PbNi7C32O32 (space group P1) by hybrid DFT (HSE06) → theoretical energy band gap 1.37 eV
CuCdAsO₄ (space group #63) by DFT (r2SCAN) → theoretical energy band gap 0.12 eV
Ca3SnTe4 (space group Cmmm), (010) surface by r²SCAN+rVV10 → surface energy 0.43 J m-2
RuZn₁₆Sn₁₅As₂₄N₈ (001) surface (space group #1) by DFT (r2SCAN) → surface energy 0.72 J m-2
VCl₃·6H₂O (space group #14) by r²SCAN+rVV10 → G 9 GPa, Young's modulus 23 GPa
KLi₂BO₃ (space group #62) by DFT (r2SCAN) → G 23 GPa, Young's modulus 59 GPa
Nd₂Ru₃Pd (101̄7) surface (space group #166) by DFT (r2SCAN) → electron work function 3.24 eV
Tm₃Pd₂Hg₃ (space group #189) by DFT (r2SCAN) (remark: 4f moments left out) → magnetic moment per atom 0.00 μ_B/atom
Li₂CeCl₆ (space group #162) by r²SCAN+rVV10 → average volume per atom 23.9 A^3/atom
beta-Rh₂As (001) surface by DFT (r2SCAN) → surface energy 1.49 J m-2
In₅Sn₂Bi₅ (100) surface (space group #12) by r²SCAN+rVV10 → surface energy 0.46 J m-2
Li₂GeN₂ (100) surface (space group #14) by DFT (r2SCAN) → VBM depth below vacuum 4.16 eV
ZrGe₂ (010) surface (space group #63) by DFT (r2SCAN) → r2SCAN-calculated energy of nondissociative adsorption of H₂ -0.09 eV
K2Ga4O7 (space group P21/c) by G₀W₀@r²SCAN → theoretical Eg^G₀W₀ 5.38 eV
NiGeTeO₆ (201) surface (space group #102) by r²SCAN+U (remark: may be polar) → surface energy 1.50 J m-2
Fe₂MoAl (110) surface (space group #225) by DFT (r2SCAN) → energy of hydrogen adsorption with the regularized-restored SCAN (r²SCAN) functional -0.81 eV, *OH adsorption energy ΔE from r2SCAN -1.013 eV, E_ads(H) − E_ads(OH) (r²SCAN) 0.20 eV
Sc₆Rh₇Ga₁₆ (space group #225) by DFT (r2SCAN) → average volume per atom 16.1 A^3/atom
MnNi₄Al₃ (space group #166) by DFT (r2SCAN) → ΔE for the lowest-energy site swap of two unlike atoms 0.19 eV
Ba2ZnN2 (space group I4/mmm) by QSGW → theoretical energy band gap 2.21 eV
CaGe(BO₃)₂ (space group #148) by DFT (r2SCAN) → electronic contribution to the dielectric constant from r2SCAN 3.11
NH4(HF)3F (space group R3c) by DD-r²SCANH → theoretical energy band gap 14.18 eV
Na₂Ba₂FeTi₃Si₄O₁₈ (space group #1) by r²SCAN+U → G 53 GPa, Young's modulus 135 GPa
CuScSnS₃ (space group #36) by r²SCAN+rVV10 → density ρ 4.50 g/cm^3, signed distance to the hull of all other phases (positive above) 29 meV per atom, E_coh 4.66 eV atom⁻¹
La4Sb2O (space group I4/mmm) by r²SCAN+rVV10 → density ρ 6.72 g/cm^3, signed distance to the hull of all other phases (positive above) 78 meV per atom, E_coh 5.37 eV atom⁻¹, DOS at EF 0.74 per eV per atom
Li₃Cu₆Al (space group #11) by DFT (r2SCAN) → theoretical energy band gap 0.00 eV
Cd₃TeS₂ (space group #43), chlorine interstitial defect (Clᵢ) by the study of a defect in DD-RSH-CAM (with r²SCAN+rVV10's lattice and size correction) → DD-RSH-CAM donor ionization energy 0.71 eV, EA − E_VBM of the defect (DD-RSH-CAM) 1.39 eV, DD-RSH-CAM depth of the defect's deepest level from the nearer band edge 0.71 eV
ZnSb2O6 (space group P42/mnm) by r²SCAN+rVV10 → G 96 GPa, Young's modulus 248 GPa
RbCO₂N₄ (space group #15) by r²SCAN+rVV10 → density ρ 2.84 g/cm^3, signed distance to the hull of all other phases (positive above) 663 meV per atom, E_coh 4.40 eV atom⁻¹
CsBiTe2 (space group R-3m) by DFT (r2SCAN) → G 15 GPa, Young's modulus 38 GPa
V₂MnSi₆ (space group #21) by DFT (r2SCAN) → magnetic moment per atom 0.11 μ_B/atom
bcc Fe (space group Im-3m), (110) surface, slab: large by learned potential, on a structure that it relaxed and DFT didn't → machine-learning force field (MLFF) adsorption energy ΔE_ads of O at a geometry relaxed only with the MLFF -0.803 eV
ordered InSb₀.₁₂₅P₀.₈₇₅ (space group #216) by DFT (r2SCAN) → formation energy per atom -0.33 eV atom⁻¹